First-principles data

1. YAl3N4 (space group Cm, no. 8), Au on the Al site, ordered alloy, Wyckoff position 2a, coordinated by 4 N at an average distance of 1.96 Å: DD-RSH-CAM (remark: spin-orbit coupling matters here, and is left out; less sure for a partly filled d or f shell; the carriers may be the host's own; a charge may not be stable) (4+/3+) level relative to the valence band maximum 0.75 eV, (4+/3+) level's depth below the conduction band minimum 3.51 eV
2. amorphous Ga-Zn oxide (Ga:Zn = 1:2), O atom (bonded to 3 Zn at 1.83 to 1.97 Å), defect-free, quenched sample 4: r²SCAN with semicore states (remark: such values missed their lab check; a learned potential made the glass) ¹⁷O quadrupolar coupling constant C_Q 5.19 MHz
3. amorphous SiBCN containing 8 atomic percent hydrogen (modeled as Si28B24N54C8H10), reaction Si-N + CH3OH → Si-OCH3 + H-N of one molecule with one Si-N bond, precursor complex for attack at the Si of one SiN4 unit, on a typical 1.79 Å bond whose leaving N is shared by 3 Si at 114° and 132° to it: r²SCAN+rVV10 (remark: the glass is a bond-switching model) Si···N separation of the attacked centre and the leaving atom 1.79 Å, distance between the attacked Si and the O of the molecule 7.37 Å, distance of the transferred hydrogen atom from the molecule's oxygen atom 0.99 Å, distance d(N–H) between the leaving and transferred atoms 8.40 Å
4. GaAs, complex formed by a H interstitial and N on the As site, M_tot = 1 μ_B at q = 0, M_tot = 0 μ_B at q = -1, metastable state at q = -1: DD-r²SCAN (remark: one charge would lose its carrier to a band; from an extrapolated curve; such barriers missed their lab check, and real ones can be far lower) classical barrier to hole trapping by the defect in charge state -1, from configuration-coordinate curves 0.84 eV